Calculated properties

With CCSD(T)//ωB97X-D3(BJ), we obtain for the reaction of TaH(CH3)2Cl2 with H2 to form TaH2(CH3)Cl2 and CH4 in the gas phase (remark: the same calculation in ωB97M-V missed its lab check on transition metals' reaction enthalpies) an enthalpy of reaction at 298 K of -6.6 kJ mol⁻¹. Calculations on an In atom (bonded to 5 O and 1 H; to 5 O without the defect; 1.95 Å from the defect) at interstitial H (charge -1; as H on metal; nearest metals Zn at 1.9 Å, In at 1.9 Å, In at 2.1 Å, In at 3.1 Å and In at 3.2 Å) in amorphous In-Ga-Zn oxide (In:Ga:Zn = 3:1:1) with LAK on r²SCAN geometries (remark: such values missed their lab check, which had only other elements; a learned potential made the glass; usually not the lowest form at this charge; includes a lasting rearrangement of the glass) yield a ¹¹⁵In quadrupolar coupling constant C_Q of -230 MHz.